{"compound": "In3AlN4", "space_group": "Pm", "system": "-1.5% biaxial strain in the (100) plane", "method": "r2SCAN", "longest N–X distance (X = first-shell neighbor) [Å]": 2.201, "εzz (z normal to the (100) plane) [%]": 1.027}
{"compound": "MoW3O12", "space_group": "Pmmm, #47", "system": "-1% uniaxial strain parallel to [100]", "method": "PBE", "strain energy [meV atom⁻¹]": 2.724, "uniaxial stress (tension positive) [GPa]": -6.123}